Simulation summary

1. α-cristobalite SiO₂(101) surface with 4.9 single silanol groups per nm², gain peak (mostly the C-C stretch of CH bonded to two C and Hf) in the infrared difference spectrum (after less before, reacting groups only, field normal to the surface, 20 cm-1 line width) of the step O-H* + HfCp2Me2 → O-Hf(C5H5)2Me* + CH4, 1.6 nm² cell: r2SCAN+rVV10 (remark: such values missed their lab check in r2SCAN+rVV10; the product may have lower forms) vibrational frequency in the harmonic approximation 1154 cm-1
2. a-InGaZnO₄ (6.9 OH/nm²), loss peak (mostly the O-H stretch of hydrogen-bonded OH bonded to two Zn) in the infrared difference spectrum (after less before, reacting groups only, field normal to the surface, 20 cm-1 line width) of the step O-H* + O-AlMe2* → (O)2AlMe* + CH4 (earlier: AlMe3 monomer binds at O-H and loses Me as CH4), 1.2 nm² cell: r2SCAN+rVV10 (remark: such values missed their lab check in r2SCAN+rVV10; one small patch, and a learned potential made the glass; noisy force constants; the product may have lower forms) vibrational frequency in the harmonic approximation 3581 cm-1
3. GaN, As_{N}–B_{Ga} center, charge +1, Cs symmetry, local vibrational mode: the 2nd highest of 7: PBEsol at r2SCAN's lattice vibrational frequency in the harmonic approximation 802 cm-1
4. bare Mo(110), band of the C-H stretch of CH2 bonded to C and two Mo (the higher in wavenumber of 2 such; one mode per cell) at the reacting site after the step Et* → CH2=CH2* + H* (earlier: Et is adsorbed alone), 1.1 nm² cell: rev-vdW-DF2 (remark: such values missed their lab check in r2SCAN+rVV10; the product may have lower forms) vibrational frequency in the harmonic approximation 3001 cm-1
5. hydroxylated m-HfO₂(1̄11) with 2.3 terminal and 2.3 bridging OH groups per nm², band of the Hf-O stretch of OH bonded to two Hf (mixed with the bend of OH bonded to two Hf; 2 modes per cell) at the reacting site after the step O-H* + TaCl5 → O-TaCl4* + HCl, 1.3 nm² cell: r2SCAN+rVV10 (remark: such values missed their lab check in r2SCAN+rVV10; the product may have lower forms; less sure, as it couples to atoms that were held) intensity-weighted centroid of the harmonic frequencies 512 cm-1
6. MgO, N_{O}–V_{Mg} center, charge +1, Cs symmetry, local vibrational mode: the only one, mainly a stretch of O-N: RPBE at r2SCAN's lattice (remark: its lab check passed, but had no case like this) vibrational frequency in the harmonic approximation 1094 cm-1
7. β-Si₃N₄(0001) with NH₂ and NH coverages of 6.0 and 6.0 nm⁻², band of the bend of NH bonded to Hf and Si (one mode per cell) at the reacting site after the step N-H* + N-HfCl3* → (N)2HfCl2* + HCl (earlier: HfCl4 binds at N-H and loses Cl as HCl), 1.5 nm² cell: rev-vdW-DF2 (remark: such values missed their lab check in r2SCAN+rVV10; the product may have lower forms) vibrational frequency in the harmonic approximation 1034 cm-1
8. clean (110) surface of tungsten, band of the antisymmetric W-C stretch of C bonded to O and three W (mixed with the symmetric W-O stretch of O bonded to C and two W; the higher in wavenumber of 2 such; one mode per cell) at the reacting site after the step Mo(CO)6 → Mo(CO)5* + CO*, 1.1 nm² cell: rev-vdW-DF2 (remark: such values missed their lab check in r2SCAN+rVV10; the product may have lower forms) vibrational frequency in the harmonic approximation 404 cm-1
9. Si(100)-(2×1) with 0.5 ML OH and 0.5 ML H (one of each on every dimer, OH all on one side of the row), band of the bend of OH bonded to Si (mixed with the Si-O stretch of OH bonded to Si; motion of the slab's own bonds; 4 modes per cell), 1.2 nm² cell: GGA-PBEsol intensity-weighted centroid of the harmonic frequencies 890 cm-1
10. hydroxylated α-Al2O3(0001), with 15.3 bridging OH per nm², band of the bend of OH bonded to two Al (mixed with the rock of CH3 bonded to Si; the 3rd highest in wavenumber of 3 such; 3 modes per cell) at the reacting site before the step O-SiMe3* + AlMe3 → O-AlMe2* + SiMe4 (earlier: SiMe3(NMe2) binds at O-H and loses NMe2 as HNMe2), 1.4 nm² cell: r2SCAN+rVV10 (remark: such values missed their lab check in r2SCAN+rVV10) intensity-weighted centroid of the harmonic frequencies 833 cm-1
11. 2H-MoS₂ (space group #194), F_{S}–N_{S} center, 2H polytype, at the measured lattice, charge 0, C3v symmetry, local vibrational mode: the 2nd highest of 3, 2-fold degenerate: RPBE vibrational frequency in the harmonic approximation 599 cm-1
12. m-ZrO₂, C_{O}–Mg_{Zr} center, charge 0, at a 3-fold site of O, C1 symmetry, local vibrational mode: the only one, mainly a stretch of O-C: r²SCAN (remark: its lab check passed, but had no case like this) vibrational frequency in the harmonic approximation 1235 cm-1, harmonic frequency with ¹³C substituted for ¹²C at the defect C atom 1206 cm-1, ¹⁸O-labelled mode wavenumber in the harmonic approximation (label replacing one ¹⁶O at 1.32 Å from the C of the defect) 1208 cm-1
13. clean (111) surface of silver, band of the symmetric C-H stretch of CH3 bonded to Si (3 modes per cell) at the reacting site after the step SiMe3(NMe2) → SiMe3* + NMe2*, 1.2 nm² cell: rev-vdW-DF2 (remark: such values missed their lab check in r2SCAN+rVV10; the product may have lower forms) intensity-weighted centroid of the harmonic frequencies 2902 cm-1
14. 4H-SiC (space group P63mc), Al on Si's site next to interstitial O, 4H polytype, charge 0, Cs symmetry, local vibrational mode: the 2nd highest of 2, mostly of atoms other than the defect's O: HSE06 at r2SCAN's lattice (remark: may lie within the host's longitudinal optical band) vibrational frequency in the harmonic approximation 1014 cm-1
15. ZnTe, P_{Te} defect, charge -1, Td symmetry, local vibrational mode: the highest of 2, 3-fold degenerate: r²SCAN vibrational frequency in the harmonic approximation 343 cm-1, harmonic vibrational frequency (64-site supercell, single k-point) 342 cm-1
16. clean (111) surface of iridium, band of the antisymmetric C-H stretch of CH2 bonded to C and Zn (mixed with the antisymmetric C-H stretch of CH3 bonded to C; one mode per cell) at the reacting site before the step ZnEt* → Zn* + Et* (earlier: ZnEt2 dissociates at its bond to Et), 1.0 nm² cell: GGA-PBEsol (remark: such values missed their lab check in r2SCAN+rVV10) vibrational frequency in the harmonic approximation 3023 cm-1